Calculated properties

ferroelectric LiNbO3 [R3c], Pd on Nb's site by r2SCAN (remark: the spin is unsure) -> local magnetic moment on the Pd atom in charge state -4, within its PAW sphere 0.79 μB